Calculated properties

- AlH₂F(a) → AlHF(a) + H(a) on the Ru(0001) facet: optB88-vdW//rev-vdW-DF2 (remark: the same calculation in rev-vdW-DF2 missed its lab check) activation barrier from the adsorbed reactant 0.08 eV, energy of the transition state relative to the gas-phase reactant -3.28 eV